Calculated properties

2H-MoS2:As (P63/mmc, [As] = 7.7×10²⁰ cm⁻³, 2.08% of S sites), bulk layered host at its undoped r2SCAN+rVV10 lattice constants, regularly spaced neutral dopants, without spin-orbit effects by r2SCAN on r2SCAN+rVV10 geometries (remark: not checked against measurements) → valence band maximum relative to the Fermi level in the undoped crystal with the same hole density and a uniform neutralising background 0.380 eV
2H-WS2 (P63/mmc) with Ta on 12.5% of the W sites (2.3×10²¹ cm⁻³), bulk layered crystal, periodic array of neutral dopants, at the undoped r2SCAN+rVV10 lattice, no spin-orbit coupling by LAK on r2SCAN+rVV10 geometries (remark: not checked against measurements) → valence band maximum relative to the Fermi level in the undoped crystal with the same hole density and a uniform neutralising background 0.765 eV
4H-SiC (P63mc) doped with gallium to 1.3×10²¹ cm⁻³ (2.78% of the silicon sites), dopants: neutral and periodic, site: hexagonal, neighbors: 4 C, lattice: undoped r2SCAN, site symmetry: 3m, SOC: off by LAK on r2SCAN geometries (remark: not checked against measurements; another form is close in energy, and other methods may prefer it) → E_VBM − EF 0.163 eV, CBM position above EF 3.093 eV
In-doped Si3Ge (P-4m2, 6.25% of Ge sites substituted, 7.5×10²⁰ cm⁻³), chemically ordered alloy, periodic neutral impurities, r2SCAN lattice of the undoped host, spin-orbit coupling neglected by TASK on r2SCAN geometries (remark: not checked against measurements) → rigid-band Fermi energy measured downward from the valence band edge of the dopant-free host at matched hole density 0.318 eV, N(EF) of the undoped host with rigid bands at the same hole concentration 4e+21 per eV per cm³
indium-doped silicon (Fd-3m) with a substitutional dopant concentration of 7.7×10²⁰ cm⁻³ (1.56 at.%), periodic dopants in the neutral charge state, lattice vectors of the r2SCAN-relaxed undoped host, spin-orbit effects omitted by LAK on r2SCAN geometries (remark: not checked against measurements) → E_VBM − EF 0.219 eV, CBM position above EF 1.186 eV
substitutionally doped 2H-WS2 (P63/mmc, Nb on W, site fraction 12.5%, N_Nb = 2.3×10²¹ cm⁻³), bulk layered host at its undoped r2SCAN+rVV10 lattice constants, regularly spaced neutral dopants, without spin-orbit effects by r2SCAN on r2SCAN+rVV10 geometries (remark: not checked against measurements) → valence band maximum relative to the Fermi level in the undoped crystal with the same hole density and a uniform neutralising background 0.725 eV
4H-SiC (P63mc) with Al on 6.25% of the Si sites (3.0×10²¹ cm⁻³), periodic array of neutral dopants, site beside 4 C (hexagonal), at the undoped r2SCAN lattice, site symmetry 3m, no spin-orbit coupling by HSE06 on r2SCAN geometries (remark: not checked against measurements; another form is close in energy, and other methods may prefer it) → rigid-band Fermi energy measured downward from the valence band edge of the dopant-free host at matched hole density 0.347 eV, N(EF) of the undoped host with rigid bands at the same hole concentration 1.4e+22 per eV per cm³
Ge (Fd-3m) with In on 1.56% of the Ge sites (6.8×10²⁰ cm⁻³), periodic array of neutral dopants, at the undoped r2SCAN lattice, no spin-orbit coupling, conduction band edge taken at L by TASK on r2SCAN geometries (remark: not checked against measurements) → valence band maximum relative to the Fermi level in the undoped crystal with the same hole density and a uniform neutralising background 0.360 eV
InAs (F-43m) with Ge on 6.25% of the As sites (1.1×10²¹ cm⁻³), periodic array of neutral dopants, at the undoped r2SCAN+rVV10 lattice, no spin-orbit coupling by TASK on r2SCAN geometries (remark: not checked against measurements) → valence band maximum relative to the Fermi level in the undoped crystal with the same hole density and a uniform neutralising background 0.290 eV
heavily doped GaAs (F-43m) with 3.7% substitution of Ga by Cd ([Cd] = 8.1×10²⁰ cm⁻³), periodic dopants in the neutral charge state, lattice vectors of the r2SCAN-relaxed undoped host, spin-orbit effects omitted by TASK on r2SCAN geometries (remark: not checked against measurements) → valence band maximum relative to the Fermi level in the undoped crystal with the same hole density and a uniform neutralising background 0.263 eV
heavily doped SiGe (F-43m) with 3.12% substitution of Si by Al ([Al] = 7.3×10²⁰ cm⁻³), chemically ordered alloy, periodic neutral impurities, r2SCAN lattice of the undoped host, spin-orbit coupling neglected by TASK on r2SCAN geometries (remark: not checked against measurements) → rigid-band Fermi energy measured downward from the valence band edge of the dopant-free host at matched hole density 0.329 eV, N(EF) of the undoped host with rigid bands at the same hole concentration 3.6e+21 per eV per cm³
2H-WS2:N (P63/mmc, [N] = 7.7×10²⁰ cm⁻³, 2.08% of S sites), bulk layered host at its undoped r2SCAN+rVV10 lattice constants, regularly spaced neutral dopants, without spin-orbit effects by LAK on r2SCAN+rVV10 geometries (remark: not checked against measurements) → valence band maximum relative to the Fermi level in the undoped crystal with the same hole density and a uniform neutralising background 0.437 eV
Si3Ge (P-4m2) with Ga on 2.08% of the Ge sites (2.5×10²⁰ cm⁻³), ordered alloy, periodic array of neutral dopants, at the undoped r2SCAN lattice, no spin-orbit coupling by TASK on r2SCAN geometries (remark: not checked against measurements) → E_VBM − EF 0.172 eV, CBM position above EF 0.892 eV
2H-WSe2:Ta (P63/mmc, [Ta] = 6.7×10²⁰ cm⁻³, 4.17% of W sites), bulk layered host at its undoped r2SCAN+rVV10 lattice constants, regularly spaced neutral dopants, without spin-orbit effects by r2SCAN on r2SCAN+rVV10 geometries (remark: not checked against measurements) → rigid-band Fermi energy measured downward from the valence band edge of the dopant-free host at matched hole density 0.294 eV, N(EF) of the undoped host with rigid bands at the same hole concentration 5.3e+21 per eV per cm³
GaAs (F-43m) with C on 3.12% of the As sites (6.9×10²⁰ cm⁻³), periodic array of neutral dopants, at the undoped r2SCAN lattice, no spin-orbit coupling by LAK on r2SCAN geometries (remark: not checked against measurements) → valence band maximum relative to the Fermi level in the undoped crystal with the same hole density and a uniform neutralising background 0.221 eV
heavily doped InP (F-43m) with 1.56% substitution of In by Cd ([Cd] = 3.1×10²⁰ cm⁻³), regular array of uncharged dopant atoms, r2SCAN+rVV10-optimized cell of the undoped host, spin-orbit effects omitted by DFT (r2SCAN) (remark: not checked against measurements) → rigid-band Fermi energy measured downward from the valence band edge of the dopant-free host at matched hole density 0.112 eV, N(EF) of the undoped host with rigid bands at the same hole concentration 4.2e+21 per eV per cm³
gallium-doped germanium (Fd-3m) with a substitutional dopant concentration of 3.4×10²⁰ cm⁻³ (0.781 at.%), neutral dopants on a regular lattice, r2SCAN cell of the dopant-free crystal, SOC off, L valley used for the CBM by DFT (r2SCAN) (remark: not checked against measurements) → valence band maximum relative to the Fermi level in the undoped crystal with the same hole density and a uniform neutralising background 0.214 eV
P63mc phase of GaN incorporating 1.2×10²¹ Zn atoms per cm³ in place of 2.78% of its Ga atoms, periodic dopants in the neutral charge state, lattice vectors of the r2SCAN-relaxed undoped host, spin-orbit effects omitted by TASK on r2SCAN geometries (remark: not checked against measurements) → E_VBM − EF 0.125 eV, CBM position above EF 3.022 eV
SiGe:B (F-43m, [B] = 1.5×10²¹ cm⁻³, 6.25% of the Si sublattice), chemically ordered alloy, periodic neutral impurities, r2SCAN lattice of the undoped host, spin-orbit coupling neglected by LAK on r2SCAN geometries (remark: not checked against measurements) → valence band maximum relative to the Fermi level in the undoped crystal with the same hole density and a uniform neutralising background 0.440 eV
heavily doped InP (F-43m) with 3.12% substitution of In by Mg ([Mg] = 6.1×10²⁰ cm⁻³), regular array of uncharged dopant atoms, r2SCAN+rVV10-optimized cell of the undoped host, spin-orbit effects omitted by LAK on r2SCAN geometries (remark: not checked against measurements) → valence band maximum relative to the Fermi level in the undoped crystal with the same hole density and a uniform neutralising background 0.165 eV
Ga-doped Si3Ge (P-4m2, 1.5×10²¹ cm⁻³, 4.17% of Si sites substituted), ordered alloy, periodic array of neutral dopants, site beside 2 Si and 2 Ge, at the undoped r2SCAN lattice, site symmetry mm2, no spin-orbit coupling by HSE06 on r2SCAN geometries (remark: not checked against measurements; another form is close in energy, and other methods may prefer it) → E_VBM − EF 0.398 eV, CBM position above EF 1.183 eV
2H-MoSe2 (P63/mmc) with As on 2.08% of the Se sites (6.7×10²⁰ cm⁻³), bulk layered crystal, periodic array of neutral dopants, at the undoped r2SCAN+rVV10 lattice, no spin-orbit coupling by LAK on r2SCAN+rVV10 geometries (remark: not checked against measurements; the sampled k-points may miss some valleys) → E_VBM − EF 0.269 eV, CBM position above EF 1.274 eV
F-43m 3C-SiC with Al impurities filling 3.7% of the Si sites (N_Al = 1.8×10²¹ cm⁻³), periodic dopants in the neutral charge state, lattice vectors of the r2SCAN-relaxed undoped host, spin-orbit effects omitted by DFT (r2SCAN) (remark: not checked against measurements) → E_VBM − EF 0.169 eV, CBM position above EF 1.844 eV
substitutionally doped 2H-WSe2 (P63/mmc, P on Se, site fraction 6.25%, N_P = 2.0×10²¹ cm⁻³), bulk layered host at its undoped r2SCAN+rVV10 lattice constants, regularly spaced neutral dopants, without spin-orbit effects by HSE06 on r2SCAN+rVV10 geometries (remark: not checked against measurements) → rigid-band Fermi energy measured downward from the valence band edge of the dopant-free host at matched hole density 0.462 eV, N(EF) of the undoped host with rigid bands at the same hole concentration 1.1e+22 per eV per cm³
InAs:C (F-43m, [C] = 1.1×10²¹ cm⁻³, 6.25% of the As sublattice), regular array of uncharged dopant atoms, r2SCAN+rVV10-optimized cell of the undoped host, spin-orbit effects omitted by DFT (r2SCAN) (remark: not checked against measurements) → valence band maximum relative to the Fermi level in the undoped crystal with the same hole density and a uniform neutralising background 0.280 eV
aluminum-doped silicon (Fd-3m) with a substitutional dopant concentration of 9.2×10²⁰ cm⁻³ (1.85 at.%), periodic dopants in the neutral charge state, lattice vectors of the r2SCAN-relaxed undoped host, spin-orbit effects omitted by DFT (r2SCAN) (remark: not checked against measurements) → rigid-band Fermi energy measured downward from the valence band edge of the dopant-free host at matched hole density 0.286 eV, N(EF) of the undoped host with rigid bands at the same hole concentration 5.1e+21 per eV per cm³
Tl-substituted Ge (Fd-3m, dopant site fraction 3.12%, dopant density 1.4×10²¹ cm⁻³), neutral dopants on a regular lattice, r2SCAN cell of the dopant-free crystal, SOC off, L valley used for the CBM by LAK on r2SCAN geometries (remark: not checked against measurements) → rigid-band Fermi energy measured downward from the valence band edge of the dopant-free host at matched hole density 0.486 eV, N(EF) of the undoped host with rigid bands at the same hole concentration 4.9e+21 per eV per cm³
In-substituted Ge (Fd-3m, dopant site fraction 3.12%, dopant density 1.4×10²¹ cm⁻³), neutral dopants on a regular lattice, r2SCAN cell of the dopant-free crystal, SOC off, L valley used for the CBM by TASK on r2SCAN geometries (remark: not checked against measurements) → rigid-band Fermi energy measured downward from the valence band edge of the dopant-free host at matched hole density 0.543 eV, N(EF) of the undoped host with rigid bands at the same hole concentration 4.4e+21 per eV per cm³
gallium-doped silicon (Fd-3m) with a substitutional dopant concentration of 7.7×10²⁰ cm⁻³ (1.56 at.%), periodic dopants in the neutral charge state, lattice vectors of the r2SCAN-relaxed undoped host, spin-orbit effects omitted by TASK on r2SCAN geometries (remark: not checked against measurements) → E_VBM − EF 0.278 eV, CBM position above EF 1.227 eV
2H-WS2 (P63/mmc) with As on 1% of the S sites (3.7×10²⁰ cm⁻³), bulk layered crystal, periodic array of neutral dopants, at the undoped r2SCAN+rVV10 lattice, no spin-orbit coupling by LAK on r2SCAN+rVV10 geometries (remark: not checked against measurements) → rigid-band Fermi energy measured downward from the valence band edge of the dopant-free host at matched hole density 0.277 eV, N(EF) of the undoped host with rigid bands at the same hole concentration 2.1e+21 per eV per cm³
Zn-doped GaN (P63mc, 1.39% of Ga sites substituted, 6.1×10²⁰ cm⁻³), periodic dopants in the neutral charge state, lattice vectors of the r2SCAN-relaxed undoped host, spin-orbit effects omitted by DFT (r2SCAN) (remark: not checked against measurements) → E_VBM − EF 0.075 eV, CBM position above EF 2.340 eV
4H-SiC (P63mc) doped with boron to 3.0×10²¹ cm⁻³ (6.25% of the silicon sites), dopants: neutral and periodic, site: hexagonal, neighbors: 4 C, lattice: undoped r2SCAN, site symmetry: 3m, SOC: off by LAK on r2SCAN geometries (remark: not checked against measurements; another form is close in energy, and other methods may prefer it; the Fermi level is uncertain) → E_VBM − EF 0.349 eV, CBM position above EF 3.267 eV